First-principles data

* bare (0001) face of ruthenium, reaction CoCp(CO)2 → Co(C5H5)(CO)* + CO* (CoCp(CO)2 = dicarbonyl(cyclopentadienyl)cobalt) at a full inhibitor layer of acetylacetone (enol) (bound by Hacac → C5H7O2* + ½ H2; 2.5 per nm²), less one molecule per cell,, 10 Pa gas pressure, 1.57 nm² cell: transition-state theory on optB88-vdW//r²SCAN+rVV10 (remark: not checked against measurements; from a constrained structure, not a true saddle; its electronic state is in doubt; with estimated vibrations) lg(r_net / s⁻¹) per site, competing pathways excluded, T = 150 °C 4.3, lg(r_net / s⁻¹) per site, competing pathways excluded, T = 250 °C 4.2, lg(r_net / s⁻¹) per site, competing pathways excluded, T = 350 °C 4.1
* OH/NH-covered β-Si3N4(0001), with 6.0 OH nm⁻² and 6.0 NH nm⁻², reaction O-H* + HfCl4 → O-HfCl3* + HCl at a full inhibitor layer of (dimethylamino)trimethylsilane (bound by SiMe3(NMe2) + H* → SiC3H9* + C2H7N; 2.0 per nm²), less one molecule per cell,, 10 Pa gas pressure, 1.50 nm² cell: transition-state theory on r²SCAN+rVV10 (remark: not checked against measurements; from a constrained structure, not a true saddle; the slab has a lower form; with estimated vibrations) lg(r_net / s⁻¹) per site, competing pathways excluded, T = 150 °C -5.1, lg(r_net / s⁻¹) per site, competing pathways excluded, T = 250 °C -1.6, lg(r_net / s⁻¹) per site, competing pathways excluded, T = 350 °C 0.6
* α-cristobalite SiO2(101) with 4.9 Cl per nm², reaction Ru(tmm)(CO)3 → Ru(tmm)(CO)2* + CO (Ru(tmm)(CO)3 = tricarbonyl(trimethylenemethane)ruthenium), 1.63 nm² cell, gas at 10 Pa: transition-state theory on HSE06-D3(BJ)//r²SCAN+rVV10 (remark: r2SCAN+rVV10 missed its lab check on sticking probabilities) lg(r_net / s⁻¹) per site, competing pathways excluded, T = 150 °C -15.6, lg(r_net / s⁻¹) per site, competing pathways excluded, T = 250 °C -12.4, lg(r_net / s⁻¹) per site, competing pathways excluded, T = 350 °C -10.2, lg(r_net / s⁻¹) per site, competing pathways excluded, T = 450 °C -8.6
* amorphous HfO2 with 6.7 OH per nm², reaction [C4H9S]* + Hf(MeCp)2Me(OMe) → Me* + [C4H9S]Hf(MeCp)2(OMe) (Hf(MeCp)2Me(OMe) = methoxo(methyl)bis(methylcyclopentadienyl)hafnium) at a full inhibitor layer of butanethiol (bound by BuSH + OH* → C4H9S* + H2O; 3.3 per nm²), less one molecule per cell,, 1.19 nm² cell, gas at 10 Pa: transition-state theory on HSE06-D3(BJ)//r²SCAN+rVV10 (remark: not checked against measurements; one patch of a glass that a learned potential made; with estimated vibrations) lg(r_net / s⁻¹) per site, competing pathways excluded, T = 150 °C -16.4, lg(r_net / s⁻¹) per site, competing pathways excluded, T = 250 °C -12.5, lg(r_net / s⁻¹) per site, competing pathways excluded, T = 350 °C -9.9
* amorphous Al2O3 with 7.2 OH per nm², reaction Ru(dmbd)(CO)3 → Ru(dmbd)(CO)2* + CO (Ru(dmbd)(CO)3 = tricarbonyl(2,3-dimethylbutadiene)ruthenium), 1.11 nm² cell, gas at 10 Pa: transition-state theory on rev-vdW-DF2//r²SCAN+rVV10 (remark: this method missed its lab check on sticking probabilities; one patch of a glass that a learned potential made; the slab has a lower form) lg(r_net / s⁻¹) per site, competing pathways excluded, T = 150 °C -11.6, lg(r_net / s⁻¹) per site, competing pathways excluded, T = 250 °C -9.7, lg(r_net / s⁻¹) per site, competing pathways excluded, T = 350 °C -8.4, lg(r_net / s⁻¹) per site, competing pathways excluded, T = 450 °C -7.4
* bare W(110), reaction MoOF4 → MoF4* + O* at a full inhibitor layer of bis(dimethylamino)dimethylsilane (bound by SiMe2(NMe2)2 → SiC4H12N* + C2H6N*; 1.3 per nm²), 1.48 nm² cell, gas at 10 Pa: transition-state theory on rev-vdW-DF2//r²SCAN+rVV10 (remark: not checked against measurements; from a constrained structure, not a true saddle; the top may be a constrained point on the way into the layer; with estimated vibrations) lg(r_net / s⁻¹) per site, competing pathways excluded, T = 250 °C 4.2, lg(r_net / s⁻¹) per site, competing pathways excluded, T = 400 °C 3.9, lg(r_net / s⁻¹) per site, competing pathways excluded, T = 550 °C 1.0
* clean (100)-oriented TiN surface, reaction [C4H12NSi]* + Mo(NMe2)4 → NMe2* + [C4H12NSi]Mo(NMe2)3* (Mo(NMe2)4 = tetrakis(dimethylamido)molybdenum) at a full inhibitor layer of bis(dimethylamino)dimethylsilane (bound by SiMe2(NMe2)2 → SiC4H12N* + C2H6N*; 1.1 per nm²), 10 Pa gas pressure, 1.78 nm² cell: transition-state theory on optB88-vdW//r²SCAN+rVV10 (remark: not checked against measurements; a higher saddle may lie on the way; from a constrained structure, not a true saddle; its electronic state is in doubt; with estimated vibrations) lg(r_net / s⁻¹) per site, competing pathways excluded, T = 150 °C -46.8, lg(r_net / s⁻¹) per site, competing pathways excluded, T = 250 °C -39.1, lg(r_net / s⁻¹) per site, competing pathways excluded, T = 350 °C -33.9